Si2H6* + F* → SiH3SiH2* + HF* on Ir(211) (12.8 F/nm² precoverage), supercell area of 1.09 nm²; harmonic transition-state theory on rev-vdW-DF2 (remark: this method missed its lab check on clean surfaces' barriers; the layer rearranges into a higher form than its reference, and a lower one may exist; an adsorbed state may be short-lived; an adsorbate has partly split; an earlier saddle may be higher); log10 of the backward rate constant in site⁻¹ s⁻¹ at 300 °C and unit coverages: -0.9
dissociation of adsorbed CH3CH2OH into adsorbed CH3CH2O and H on the Rh(111) surface precovered with 1.9 MeCp ligands per nm², supercell area of 1.57 nm²; harmonic transition-state theory on RPBE//rev-vdW-DF2; log10 of the backward rate constant in site⁻¹ s⁻¹ at 300 °C and unit coverages: 9.7